DFT results

orthorhombic Ba₃Ni₂O₅ (space group Cmmm)
functional: rigid-ion Morse (force field)
remark: doubtful: it relaxed to a cell whose proportions differ from the given one's by over 8%
volume per atom: 16.2 Å³/atom